GGA-PBEsol predicts that ZnH4O2BrCl (#8) has a ⟨d_NN⟩ (Zn site, 2-fold coordination) of 2.030 Å.